Simulation summary

pristine (0001) facet of α-phase Al2O3, surface Al atom (bonded to 3 O, and to N of the adsorbate; 0.3 Å above the adsorbate-free surface's top heavy atom; one of 2 alike) beside reacted Ta(NMe2)5 (split into C8H24N4Ta (on Al and O) and C2H6N (on Al)), surface coverage 0.73 nm⁻²; PBEsol ΔSCF on r2SCAN+rVV10 geometries (remark: its lab check passed, but had no case like this; other products may be lower); ΔBE(Al 2p3/2) vs. the substrate peak: -0.61 eV
one adsorbed Ir atom at an A-type step (square, {100}-like step face) on Ir(111); transition-state theory on RPBE with r2SCAN+rVV10's prefactor (remark: the same calculation in r2SCAN+rVV10 missed its lab check on barriers; the prefactor is assumed, and may be tenfold off); step-down rate per path via exchange with a step-edge atom at 25 °C: 140000 s⁻¹; step-down rate per path via exchange with a step-edge atom at 100 °C: 3.9e+06 s⁻¹; step-down rate per path via exchange with a step-edge atom at 250 °C: 1.8e+08 s⁻¹; step-down rate per path via exchange with a step-edge atom at 400 °C: 1.5e+09 s⁻¹
amorphous SiO2 bearing 4.1 OH groups per square nanometer, Cl atom (in a molecule with no bond to the surface; bonded to 3 F) of intact adsorbed ClF3, surface coverage 0.69 nm⁻²; r2SCAN on r2SCAN+rVV10 geometries (remark: one small patch, and a learned potential made the glass; the surface is metastable, as it has a lower form; less sure, as electrons probably drifted into a level that the hole pulls down; a charge-transfer final state, so the main line may lie higher); atoms-in-molecules (AIM) charge on Cl with the core vacancy present and its charge counted: 1.26 e; Bader electrons gained by the adsorbate upon core-hole creation (overestimates the charge transfer): 0.42
gaseous SO2⁻, doublet, anion of: sulfur dioxide; ωB97X-D3(BJ); harmonic wavenumber of normal mode 1 of 3 in order of increasing frequency: 472 cm^-1; harmonic wavenumber of normal mode 2 of 3 in order of increasing frequency: 1048 cm^-1; harmonic wavenumber of normal mode 3 of 3 in order of increasing frequency: 1148 cm^-1
free-standing wurtzite (P6_3mc) GaN(11-20) slab with 10 cation layers, 1 H2O(ads) per side per cell, cell area 29 Å²; r2SCAN+rVV10 (remark: not checked against measurements; sensitive to the arrangement of H; the k-mesh can miss a band edge); E_vac − E_CBM(bulk) averaged over both faces: 4.65 eV
an isolated pair of neutral Br and Cs atoms, lowest electronic state found, relative to the separate atoms; scalar-relativistic ωB97M-V (remark: not checked against measurements); two-body interaction energy at 2.2 Å separation: 0.532 eV; two-body interaction energy at 2.4 Å separation: -2.019 eV; two-body interaction energy at 2.6 Å separation: -3.340 eV
tetragonal intermetallic MgGa [I4_1/a], structure optimized with r2SCAN; HSE06 + Boltzmann transport with a constant relaxation time (remark: the same calculation in r2SCAN missed its lab check on Hall coefficients for a constant mean free path); ordinary Hall effect (OHE) coefficient in a weak a-axis magnetic field at 295 K (negative for electrons): -0.326 ×10⁻¹⁰ m³/C; low-field ordinary Hall coefficient RH at 295 K for B ∥ c: 1.57 ×10⁻¹⁰ m³/C; ordinary RH at 295 K (low-field limit, directional average, negative if electron-like): 0.306 ×10⁻¹⁰ m³/C
initially bare bixbyite In2O3(111), after adsorbing 4.5 H per nm², 1.78 nm² cell; HSE06//r2SCAN+rVV10 (remark: a rebuilt layer, which a real surface needn't reach; electrons probably enter the slab's conduction band, so it's sensitive to the cell and method; its electronic state is in doubt); vacuum level offset between the modified and unmodified surfaces (modified minus unmodified), referenced to the bulk-like region of the slab: -0.82 eV
H-covered AlN(0001)-2×2 with N adatoms, reaction H* + H* → H2(g) (recombinative desorption) at an adatom and the nearest rest atom (N-H and Al-H), 1.00 nm² supercell; r2SCAN+rVV10 (remark: its k-points omit Γ, so the gap may be too wide); vacuum-aligned lowest empty level of the slab after reaction and purge of any gaseous product: -2.73 eV
amorphous Ga-Zn-O with Ga:Zn = 2:1, Ga atom (bonded to 4 O; 2.69 Å from the defect) at an O vacancy holding two H (charge +2; as one H on metal and a hydroxyl; the missing O was bonded to 3 Ga; nearest metals Ga at 1.6 Å, Ga at 2.0 Å, Ga at 2.7 Å, Ga at 3.4 Å and Ga at 3.4 Å); LAK on r2SCAN geometries (remark: such values missed their lab check; a learned potential made the glass; includes a lasting rearrangement of the glass); ⁷¹Ga QCC (C_Q): -9.2 MHz
monoclinic hafnium oxide, H-N pair (H(i)–N(O)), charge -1, spin 1/2, on the O site with 3 Hf at a mean 2.08 Å, about C1 symmetry, nucleus: H with 1 N at 1.03 Å and 2 Hf at 2.39 to 2.48 Å, part of the defect, 2.39 Å from the atom with the most spin; PBEsol on HSE06 geometries (remark: this charge is never the stable one); isotropic ¹H HFCC a_iso: 5.44 MHz; T(¹H) (A∥ = A_iso + 2T): 1.43 MHz; Voronoi atomic spin population ρ: 0.011 electrons
LaScO3 perovskite, coherent (001) layer, biaxial misfit strain um = 0%, Pnma phase, pseudo-cubic axes ordered a ≤ b; PBEsol (remark: the same calculation in r2SCAN+rVV10 missed its lab check; r2SCAN+rVV10 missed a lab check of how strain shifts anatase's soft mode); frequency of the soft mode polarized along a: 155 cm^-1; soft-mode frequency ωs in the b direction: 134 cm^-1; soft-mode frequency along the c axis: 155 cm^-1; ratio of the soft-mode dielectric strength to the ionic permittivity along a: 0.30; relative contribution of the soft mode to the lattice dielectric constant along b: 0.60; relative weight of the soft mode in the phonon part of the permittivity (E ∥ c): 0.30